With r2SCAN+rVV10, we obtain for monoclinic MnAsSe4 in C2/m, #12 a single-crystal elastic constant C44 of 47.0 GPa, a single-crystal elastic constant C55 of 13.4 GPa, a single-crystal elastic constant C66 of 7.7 GPa, a single-crystal elastic constant C15 of -1.2 GPa, a single-crystal elastic constant C25 of -0.4 GPa and a single-crystal elastic constant C35 of -15.2 GPa.
Calculations on tetragonal Ga6ZnLa in P4/mmm, #123 with r2SCAN yield a width of the energy range where the principal components of Re ε differ in sign of 0.00 eV and an average imaginary part of the interband relative permittivity (800–2500 nm) of 37.